DFT results

CrV<sub>4</sub>Ta (F-43m, cubic), Zr substitutional on Ta, 1 in every 4 substituted by DFT-r2SCAN → density of states within about 0.4 eV of the Fermi level 0.706 states/eV per atom
Heusler LiPd2Ge (Fm-3m) by r²SCAN+D3(BJ) → density of states within about 0.4 eV of the Fermi level 0.408 states/eV per atom
K2PbSiTe4 (C2/m), Al substituting for Si, 25% Al by PW91 → density of states within about 0.4 eV of the Fermi level 0.480 states/eV per atom
Ge<sub>5</sub>C (I-4m2, tetragonal), neutral Ge vacancy defect (site 1 of 3), 30-atom host supercell by PW91 → density of states within about 0.4 eV of the Fermi level 0.143 states/eV per atom
Fe3Co (Pmma) by DFT-PBE → density of states within about 0.4 eV of the Fermi level 0.625 states/eV per atom, spin polarisation near the Fermi level -4.10 %, largest spin moment on one atom 2.698 μB
orthorhombic zirconium ruthenium phosphide by DFT-PBEsol → density of states within about 0.4 eV of the Fermi level 0.554 states/eV per atom
Tl<sub>2</sub>Pt (I4/mcm, tetragonal) by DFT (LDA) → density of states within about 0.4 eV of the Fermi level 0.430 states/eV per atom
SnSi2Ge3 (P3m1) by rSCAN → density of states within about 0.4 eV of the Fermi level 0.034 states/eV per atom
Pd3Pt2NiSi2Ge (Pm) by WC → density of states within about 0.4 eV of the Fermi level 0.254 states/eV per atom
WGeSi (I4mm), As substituting for Si, 1 in 9 by DFT-PBEsol → density of states within about 0.4 eV of the Fermi level 0.219 states/eV per atom
Ni<sub>9</sub>PtFe<sub>2</sub> (P4/mmm, tetragonal) by DFT-PBE → density of states within about 0.4 eV of the Fermi level 1.039 states/eV per atom, spin polarisation near the Fermi level -57.65 %, largest spin moment on one atom 3.083 μB
Heusler GaMnCo<sub>2</sub> (Fm-3m, cubic), Ti substitutional on Mn, 1 in every 8 substituted by DFT-PBE → density of states within about 0.4 eV of the Fermi level 0.551 states/eV per atom, spin polarisation near the Fermi level 65.25 %, net spin moment of the cell 29.48 μB, largest spin moment on one atom 2.725 μB